DFT results

[DFT (r2SCAN)] Ti6IrTe2 (P-62m): unscreened plasma frequency = 2.80 eV, √⟨v_F²⟩ = 2.65 ×10⁵ m/s, resistivity–mean free path product (ρλ) = 17.9 ×10⁻¹⁶ Ω m², ħω_p,min = 1.71 eV, largest principal plasma frequency = 4.20 eV, ρλ product along the best axis = 8.02 ×10⁻¹⁶ Ω m²